Computed values

We ran DFT (LDA) on the (11-20) facet of rhombohedral FeCoNi₃ (R3m, #160) (4.9 Å film) and found that its work function Φ is 4.25 eV.

We ran DFT (r2SCAN) on the (10-10) surface of TiPdIn (P63/mmc) (4.0 Å film) and found that its work function Φ is 4.48 eV.